Computed values

r2SCAN-D4//ωB97X-D3(BJ) predicts that gaseous RuF(CO)2 (name: dicarbonylfluororuthenium) (remark: not checked against measurements) has a VIE of 9.85 eV, a VEA of 2.30 eV, an AEA of 2.54 eV and an anion vertical detachment energy of 2.66 eV.
B2GP-PLYP-D3(BJ)//ωB97X-D3(BJ) gives the gas-phase dissociative ionization e⁻ + InBr3(NCMe) → InBr3 + MeCN⁺ + 2 e⁻ (NCMe: acetonitrile) (remark: not checked against measurements) a thermochemical threshold at 0 K of 12.96 eV.
r2SCAN+rVV10 predicts that a free-standing (101) film of 8 cation layers cut from monoclinic (P21/c) Hf0.5Zr0.5O2 (Hf and Zr in alternate planes, bare) (remark: this method missed its lab check) has a percent change in the distance between cation planes 1 and 2 with respect to the bulk (counting inward from each surface and averaging the two) of -26.4 %, a percent change in the distance between cation planes 2 and 3 with respect to the bulk (counting inward from each surface and averaging the two) of 17.1 %, a percent change in the distance between cation planes 3 and 4 with respect to the bulk (counting inward from each surface and averaging the two) of -4.0 % and a percent change in the distance between cation planes 4 and 5 with respect to the bulk (counting inward from each surface and averaging the two) of 3.6 %.
transition-state theory on rev-vdW-DF2//r2SCAN+rVV10 predicts that tetrakis(dimethylamido)zirconium adsorbed on a full inhibitor layer of (dimethylamino)trimethylsilane (bound by SiMe3(NMe2) → SiC5H14N* + ½ H2; 2.0 per nm²) on bare (110) face of tungsten (1.48 nm² cell, gas at 10 Pa) (remark: not checked against measurements; with estimated vibrations) has a base-10 logarithm of the equilibrium fractional coverage of the intact adsorbate at 250 °C, without reactions of -10.3.
r²SCAN gives a Zn atom (bonded to 5 O; to 4 O without the defect; 2.32 Å from the defect) at interstitial H (charge +1; as a hydroxyl; nearest metals Zn at 2.3 Å, Zn at 2.3 Å, Zn at 2.5 Å, In at 2.6 Å and Ga at 2.9 Å) in amorphous InGaZnO₄ (remark: not checked against measurements; a learned potential made the glass; without the cell's charged background, about 0.2 eV higher per unit of positive charge; with the core hole its sign may differ) an initial-state zinc 1s core-electron binding energy minus its mean value in the film without defects of 0.19 eV and a defect-induced initial-state shift in the Zn 1s binding energy of the same atom of 0.43 eV.
rev-vdW-DF2 gives Rh(CH₂CHCH₂)₂ dissociation into Rh(CH₂CHCH₂) and CH₂CHCH₂ on the Si-terminated (011) surface of MnP-type RhSi (lattice axes b < a < c) (remark: this method puts whole depositions too far uphill) a reaction energy E_rxn, non-interacting separate adsorbates of -0.46 eV.
HSE06 predicts that interstitial Au in β-Si3N4 in P63/m (net spin 1 μB at charge 0 and 0 μB at charge -1) (remark: such barriers missed their lab check, and real ones can be far lower) has a classical electron trapping barrier from configuration-coordinate potential energy curves, defect charge 0 before capture of 0.64 eV, a Marcus electron-capture barrier, q = 0 of 0.62 eV, a height of the crossing point above the initial-state minimum in the configuration coordinate diagram, hole capture at q = -1 of 2.49 eV and an E_b (Marcus), hole capture, q = -1 of 2.00 eV.
HSE06 on r2SCAN geometries predicts that an O atom (bonded to 1 In and 2 Zn; 3.09 Å from the defect) at an O vacancy holding two H (charge +2; as one H on metal and a hydroxyl; the missing O was bonded to 2 In and 1 Ga; nearest metals In at 2.1 Å, In at 2.4 Å, Ga at 2.4 Å, Ga at 3.2 Å and Zn at 3.5 Å) in amorphous oxide with a metal composition of In:Ga:Zn = 3:1:2 (remark: such values missed their lab check; a learned potential made the glass) has a ¹⁷O quadrupole coupling C_Q (eQV_zz/h) of 3.17 MHz.
PBEsol gives the band of the bend of SiH bonded to Si (one mode per cell) at the reacting site after the step Si2H5* → SiH* + SiH4(g) (at two bonded surface atoms (Si-Si2H5 and Si-H)) on Si(110) covered with hydrogen except at the reacting site (1.3 nm² cell) (remark: not checked against measurements; the product may have lower forms) an I_IR per cell (E ⊥ surface) of 0.1 km/mol.
LDA predicts that vacancy-compensated Sn-doped rocksalt Zn₀.₆₇Mg₀.₃₃O (Sn on 2.08% and vacancies on 2.08% of all cation sites) (stress-free, one quasi-random Zn30Mg16SnO48 cell) (remark: the same calculation in r2SCAN+rVV10 missed its lab check) has an energy difference from the wurtzite phase, E − E_wurtzite of 9.4 meV per formula unit.
r2SCAN+rVV10 gives the reaction BuSH → SBu* + H* (by S-H scission, opening one of the surface's Si-O bonds; BuSH = butanethiol) on amorphous SiO₂ slab bearing 4.1 surface Si-CH₃ groups per nm² (1.45 nm² cell) (remark: not checked against measurements; may include the release of crowding strain; one patch of a glass that a learned potential made; the slab may have a lower form) an energy of the adsorbed products relative to the separated reactants of -0.23 eV.
HSE06 ΔSCF on r2SCAN geometries predicts that an In atom (neighbours O at 2.09, 2.11, 2.18, 2.26 and 2.47 Å; H at 1.83 Å; nearest metal In at 3.09 Å; 1.83 Å from the defect) at an O vacancy holding two H (charge 0; as two H on metals; the missing O was bonded to 4 In; nearest metals In at 1.8 Å, In at 2.4 Å, In at 2.5 Å, In at 3.1 Å and In at 3.7 Å) in amorphous In₂O₃ (remark: not checked against measurements; a learned potential made the glass) has an In 3d core-level shift (CLS) from the mean In binding energy in the pristine film of -0.07 eV.
HSE06 predicts that V_O near the SiO₂/GaN interface on the polar faces of GaN (0.7 Å into the amorphous SiO2 from interface 1, the Ga face, (0001), of GaN against SiO2, at a site bonded to 2 Ga + 1 Si) (remark: one site in one model; one charge is only metastable; this method missed its lab check) has an optical (vertical) defect level for charge -1 → 0, referenced to the valence band edge of GaN of 2.22 eV, a structural relaxation energy after vertical charging, q = -1 to q = 0 of 1.14 eV and a mass-weighted displacement ΔQ between charge states 0 and -1 of 4.0 amu^½ Å.
r2SCAN + T-matrix and Boltzmann transport predicts that a substitutional Li impurity at the Sn site (Li_Sn) in rutile SnO₂ (charge -3, no free-carrier scattering, averaged over directions) (remark: this method missed its lab check on dopants that give free carriers; the defect's scattering is probably a little low) has a defect density threshold for 10% suppression of κ_ph at T = 300 K of 1.6e+19 per cm³ and a defect density threshold for 50% suppression of κ_ph at T = 300 K of 2.2e+20 per cm³.
r2SCAN+rVV10 predicts that Mo(CO)₆ on 1 ML OH-capped 4H-SiC(0001) (one OH atop each top Si) (coverage 1.02 per nm², intact) (remark: an idealized termination) has an energy cost of deforming the surface to its adsorbed geometry of 0.01 eV, an adsorbate distortion energy of 0.02 eV, an adsorbate-slab interaction energy, excluding deformation energies of -0.44 eV and an E_ads,nl (nonlocal dispersion part of the adsorption energy) of -0.34 eV.
r²SCAN predicts that a Zn atom (bonded to 3 O and 1 H; to 4 O without the defect; 1.66 Å from the defect) at an O vacancy holding one H (charge -1; as H on metal; the missing O was bonded to 2 Ga and 2 Zn; nearest metals Ga at 1.3 Å, Zn at 1.8 Å, Zn at 2.1 Å, Zn at 3.2 Å and Zn at 3.4 Å) in amorphous Ga-Zn oxide (Ga:Zn = 1:1) (remark: such values missed their lab check; a learned potential made the glass; metals trap two of the electrons, and in HSE06 such forms are almost never as stable as charge +1) has a C_Q(⁶⁷Zn) of 25.0 MHz and an electric-field-gradient (EFG) asymmetry η of 0.69.